Computed values

Compound	System	Method	Minimum Cl–S interatomic distance in charge state +1 [angstrom]	Minimum Cl–Zn interatomic distance in charge state -1 [angstrom]
sphalerite (zinc sulphide)	Cl at an interstitial site	r2SCAN	2.12	2.34